First-principles data

At the HSE06 level, the (010) surface plane of ordered Sn0.5Ge0.5Te [Cm, #8] (4.3 Å thick film) shows a theoretical minimum vertical band gap of 1.006 eV.